A (1 1 0)-oriented surface of RhPd$_{4}$Ni$_{4}$ [I4/mmm] (t$_{film}$ = 11.2 Å) was studied in r²SCAN+rVV10, where its total magnetic moment per atom equals 0.69 μ_B/atom.

Neutral Mg on the Zn site (site 1 of 3) in MgCd$_{2}$Zn$_{3}$Te$_{6}$ [Cm] (supercell of 36 atoms) was studied in HSE06, where its calculated largest eigenvalue gap in the neighborhood of the Fermi level equals 1.986 eV and its calculated ε(lowest unoccupied) − ε(highest occupied) equals 1.986 eV.

Within PBEsol, Ge replacing Sb (site 1 of 2) in MnCoSb [Fm$\bar{3}$m] (site fraction 1/8) is found to have a density of states within about 0.4 eV of the Fermi energy of 0.435 states/eV per atom, a spin polarization near the Fermi level of 24.64 %, a net magnetic moment of the simulation cell (spin only) of 29.03 μ_B and a largest on-site spin moment of 3.462 μ_B.

P substituting for C (site 2 of 2) in TiNbC [R3m] (1 in 8) was studied in mBEEF, where its density of states within about 0.4 eV of the Fermi energy equals 0.616 states/eV per atom.

Within GAM, Pt replacing Co in VCo$_{3}$ [Pm$\bar{3}$m] (site fraction 1/24) is found to have a density of states within about 0.4 eV of the Fermi energy of 1.177 states/eV per atom.

Au substituting for Fe in FePt3 [P4/mmm] (1 in 8) was studied in r2SCAN, where its cell parameter a equals 3.913 angstrom, its unit-cell parameter c equals 3.867 angstrom, its doped-site bond distance d$_{avg}$, averaged over the 12 nearest neighbours equals 2.813 angstrom and its volume change per atom equals 1.032 %.

Within PBEsol, TiPtCoCu [P2$_{1}$/m] (remark: doubtful: the average over energy may be far from the value at the Fermi level itself, and can even change the other way) is found to have a density of states within about 0.4 eV of the Fermi energy of 0.782 states/eV per atom.

Within r²SCAN+rVV10, the (010) surface of NiCu5Al6 [Cmmm] (18.5 Å film) is found to have a density of states within about 0.2 eV of the Fermi energy of 0.207 states/eV per atom.

A (1 1 0)-oriented surface of MnCo$_{2}$Al [Fm$\bar{3}$m] (t$_{film}$ = 4.0 Å) was studied in LDA, where its total magnetic moment per atom equals 1.08 μ_B/atom.

Within MACE-MPA-0+D3(BJ) (machine-learned potential), a (11$\bar{2}$0)-oriented surface of Cd$_{3}$Zn$_{2}$SSe$_{4}$ [R3m] (t$_{film}$ = 4.1 Å) is found to have a surface formation energy of 0.41 J m⁻².

Within PBEsol, Cs$_{2}$MoOBr$_{5}$ [I4mm] is found to have a CBM effective mass of 1.32 mₑ.

The neutral Al self-interstitial in MgAl$_{4}$O$_{7}$ [C2/c] (supercell of 48 atoms) was studied in r2SCAN, where its calculated largest eigenvalue gap in the neighborhood of the Fermi level equals 1.927 eV and its calculated ε(lowest unoccupied) − ε(highest occupied) equals 1.121 eV.

A neutral Na vacancy defect (8-fold site) in Na$_{16}$Ba$_{6}$N [Im$\bar{3}$m] (46-atom host supercell, chemical potentials taken from the elemental phases) was studied in r2SCAN, where its defect formation energy equals 0.45 eV.

Within r2SCAN, a (1 0 0)-oriented surface of RbKS [Pnma] (t$_{film}$ = 12.2 Å) is found to have an electron affinity (EA) of 0.56 eV.

A (1 1 0)-oriented surface of CoNi$_{3}$Cu$_{2}$ [P4mm] (t$_{film}$ = 3.5 Å) was studied in GAM, where its workfunction equals 4.56 eV.

The (11-20) surface of HfZr2NbN4 [R3m] (4.8 Å film) was studied in r2SCAN, where its density of states within about 0.2 eV of the Fermi energy equals 0.484 states/eV per atom.

Within r2SCAN, a (1 0 1)-oriented surface of NiAu$_{4}$Ag [P4/mmm] (t$_{film}$ = 11.1 Å) is found to have a surface formation energy of 1.26 J m⁻².

Within r2SCAN, neutral Co on the Ge site in Co$_{6}$BGe$_{2}$ [P$\bar{6}$2m] (supercell of 27 atoms) is found to have an average displacement of first-nearest-neighbor atoms away from the defect site of -0.026 angstrom and a largest displacement magnitude among host-lattice atoms of 0.218 angstrom.

Rb$_{2}$SiH$_{5}$F [I4mm] was studied in PET-MAD-S 1.6+D3(BJ) (machine-learned potential), where its cell volume per atom equals 14.9 Å3/atom.

YbIn [Pm$\bar{3}$m] was studied in AM05+U, where its density of states within about 0.4 eV of the Fermi energy equals 0.453 states/eV per atom.

Within r²SCAN+rVV10, a (0 0 1)-oriented surface of CoPd$_{2}$Ni$_{5}$ [Immm] (t$_{film}$ = 22.5 Å) is found to have a total magnetic moment per atom of 0.78 μ_B/atom.

Within PBEsol, the (010) surface of Ga2S3 [Cm] (7.3 Å film) (remark: doubtful: the cells may differ in a second way, such as a distortion that only some of them made, so their differences needn't come from the stated change) is found to have an electron affinity (EA) of 3.94 eV.

A (10$\bar{1}$1)-oriented surface of BaGa$_{3}$ [P6$_{3}$/mmc] (t$_{film}$ = 14.5 Å) was studied in r2SCAN, where its average nearest-neighbour interatomic distance equals 2.863 angstrom, its separation of the film's two opposite outermost atomic planes equals 13.36 angstrom and its shortest interatomic distance equals 2.633 angstrom.

Within PET-OMAD-S (machine-learned potential), MgHfPt$_{2}$Sb$_{2}$ [I$\bar{4}$2d] is found to have a bulk elastic modulus of 108 GPa.

Within optB88-vdW, a (11$\bar{2}$0)-oriented surface of Hf$_{4}$AlC$_{2}$Te [P$\bar{6}$m2] (t$_{film}$ = 8.4 Å) is found to have a calculated band gap E$_{g}$ of 0.00 eV.

Cl replacing O (site 4 of 6) in TaNbO$_{5}$ [P2/m] (site fraction 1/20) was studied in HSE12s, where its calculated largest eigenvalue gap in the neighborhood of the Fermi level equals 2.277 eV, its calculated ε(lowest unoccupied) − ε(highest occupied) equals 1.044 eV, its net magnetic moment of the simulation cell (spin only) equals 1 μ_B and its largest on-site spin moment equals 0.299 μ_B.

Within PBEsol, Mn$_{3}$Ge [P6$_{3}$/mmc] is found to have a density of states within about 0.2 eV of the Fermi energy of 1.264 states/eV per atom, a spin polarization near the Fermi level of 52.48 % and a largest on-site spin moment of 1.471 μ_B. In the lab, it shows an ordered moment of 2 μB (hexagonal, for Mn, neutron diffraction).

Mg$_{2}$PdAu$_{8}$ [C2/m] was studied in r2SCAN, where its cell volume per atom equals 17.1 Å3/atom.

V4Ni5 [I4/mmm] was studied in PET-OMat-S (machine-learned potential), where its E$_{form}$ equals -0.15 eV/atom.

Within PBEsol, a neutral Ca-on-Ga antisite in Ca5InGa2 [Fmmm] (32-atom cell, from the pure elements) is found to have a defect formation energy of 1.77 eV.

Within HSE06, a (11$\bar{2}$0)-oriented surface of Ca$_{2}$MgO$_{3}$ [P$\bar{3}$m1] (t$_{film}$ = 8.1 Å) is found to have a surface formation energy of 1.56 J m⁻².

Sn$_{6}$CuAg$_{5}$ [R$\bar{3}$] was studied in PBEsol, where its bulk elastic modulus equals 77 GPa.